Ca1 Cu3 Y1 [Cmcm] by isotropic Eliashberg theory in r2SCAN => r2SCAN-based isotropic Migdal–Eliashberg critical temperature corrected for spin-orbit interaction where applicable 0.8 K
Ag1 F5 Zn2 [Cmcm] by r2SCAN => B$_{0}$ 75 GPa
Gd2HgS4 [Fd-3m] by r2SCAN (remark: the magnetic order is undecided) => total magnetic moment per atom 0.00 Bohr magnetons per atom
SrGeSe2 [P21/c], temperature: 300 by Boltzmann equation in r2SCAN => κ$_{l}$,avg at T = 300 K (r²SCAN) 2.07 W/mK, worst-direction phonon thermal conductivity k$_{ph}$ at 300 K (Boltzmann transport, r2SCAN) 1.19 W/mK, κ$_{ph}$ anisotropy ratio (max/min, 300 K, r2SCAN-BTE) 2.42, mean fractional phonon linewidth at T = 300 K from r²SCAN Boltzmann transport calculations 1.73 %, relative coherence contribution to the lattice thermal conductivity at 300 K (BTE, r2SCAN) 6.34 %